Computed values

Within HSE06 hybrid DFT, substitutional titanium on the hafnium site (TiHf) in m-HfO2 (charge +1, spin 1/2, about C1 symmetry, nucleus: Hf with 7 O at 2.03 to 2.23 Å, 2.23 Å from the atom with the most spin) (remark: hardly checked against measurements for such a metal; the isotropic part lacks core polarization) is found to have a smallest-magnitude principal value of the ¹⁷⁷Hf hyperfine tensor of -13.1 MHz, a ¹⁷⁷Hf A-tensor eigenvalue of intermediate magnitude of -13.7 MHz and a ¹⁷⁷Hf HFC principal value A_ii (greatest in magnitude) of -15.4 MHz.